Computed values

HSE06+BSE gives a sheet of ZrTeHI (R3m) (1L nanosheet) a lowest direct exciton binding energy of 0.659 eV and a lowest bright exciton energy of 1.757 eV.
vdW-DF3-opt1 gives Cd substituting for In (site 2 of 3) in In3GaSe4 (R3m) (1 in 12) a calculated energy separation between the highest filled and lowest empty states of 0.000 eV.
r²SCAN predicts that Zr₄Ti₄CuAg₃ (I4mm) has a DOS within ~0.4 eV of E_F of 0.834 states/eV per atom, a highest Gamma-point phonon wavenumber of the calculated cell of 276.1 cm⁻¹ and an E_mix (ref. ZrTiAg and ZrTiCu, both P4/nmm) of 10.54 meV atom⁻¹.
PBEsol predicts that Al(In) in Cu₂InGaTe₄ (I-42m) (1-in-4 replacement) has a substitution energy of -0.19 eV.
r²SCAN predicts that Cs₂MgBr₂Cl₂ (I4/mmm) has an elastic constant C33 of 33.13 GPa, an elastic constant C44 of 3.51 GPa, an E_mix (ref. Cs₂MgCl₄ and Cs₂MgBr₄, both I4/mmm) of -13.95 meV atom⁻¹, a VRH Poisson's ratio of 0.314, a longitudinal wave velocity of the polycrystalline aggregate of 2.872 km/s and a polycrystalline shear wave velocity of 1.494 km/s.
rVV10 gives Br substituting for Te in V2Te (P4/nmm) (1 in 8) a substitution energy of -0.28 eV.
AM05 predicts that C(N) in InGaAl₂N₄ (P-42c) (1-in-16 replacement) (remark: doubtful) has a net spin magnetic moment per cell of 0.332 Bohr magnetons and a maximum atom-resolved spin moment of 0.082 Bohr magnetons.
r²SCAN gives a (100) film of Rb₂PBr₅ (thickness t ≈ 12 Å (ordered-cell indices), I substitution at the outermost Br sites) an electron affinity χ of 3.49 eV.
PBEsol predicts that the (100) surface of PrCuSb2 (P4/nmm) (6.5 Å film) has a surface energy of 0.99 J/m².
MS-PBEl predicts that Ba₂O(100) (P4/nmm) (7.6 Å thin film) has an electron work function of 1.95 eV.
r²SCAN gives neutral V(Y) (5-fold site) in Y₂FeC₂ (C2/m) (periodic cell with 30 atoms) (remark: doubtful) a DOS within ~0.4 eV of E_F of 0.428 states/eV per atom, a spin polarisation of the electronic states near the Fermi level of -2.55 % and a net spin magnetic moment per cell of 9.303 Bohr magnetons.
WC gives PtNiAl₃ (P3m1) (remark: doubtful: it includes the strain energy of another functional's geometry) an E_form of -0.80 eV/atom.
optB88-vdW predicts that neutral V(S) (site 1 of 4) in Cd₄HgS₄Se (Cm) (periodic cell with 30 atoms) has a calculated width of the largest electronic gap close to E_F of 0.517 eV and a calculated energy separation between the highest filled and lowest empty states of 0.517 eV.
PET-OMat-S (machine-learned potential) predicts that a neutral P-on-Al antisite (site 5 of 6) in Al3N2P (Cm) (36-atom cell, from the pure elements) has an energy of formation of 2.33 eV.
HSE06 gives neutral V(Te) (site 1 of 2) in La₅AgTe₈ (I-4) (supercell size: 28 atoms, reference: pure elements) (remark: doubtful: it includes the strain energy of another functional's geometry) an energy of formation of 2.76 eV.
PET-OMat-S (machine-learned potential) gives RuFeIrSi (F-43m) an E_form of -0.33 eV/atom.
PBEsol predicts that La₂NiSn₄(010) (Amm2) (9.0 Å thin film) has a DOS within ~0.2 eV of E_F of 0.746 states/eV per atom.
LDA gives CaYS₂(110) (P4/mmm) (8.3 Å thin film) a DOS within ~0.2 eV of E_F of 0.276 states/eV per atom.
PBEsol+SOC predicts that Nb₂CrFe₃ (R-3m) has a DOS within ~0.4 eV of E_F of 1.343 states/eV per atom.
HISS+SOC predicts that Cs₂BaCd₂Se₄(010) (C2/m) (6.7 Å thin film) has a calculated minimum direct energy gap of 1.445 eV.
r²SCAN predicts that the (11-20) surface of Ba5Sr2 (R-3m) (10.2 Å film) has a mean nearest-neighbor separation of 4.227 Å, a separation of the film's two opposite outermost atomic planes of 6.997 Å and a smallest interatomic separation of 4.150 Å.
optB88-vdW gives the (110) surface of BaLa2Zn3 (P4/mmm) (8.0 Å film) an electron work function of 1.84 eV.
LDA gives RuIrCo₄(010) (Amm2) (6.5 Å thin film) a net magnetization of 1.17 μB per atom.
MS-B86bl predicts that nickel(II) aluminate (NiAl₂O₄) (I4₁/amd) has a DOS within ~0.4 eV of E_F of 0.427 states/eV per atom, a spin polarisation of the electronic states near the Fermi level of -100 % and a maximum atom-resolved spin moment of 1.650 Bohr magnetons.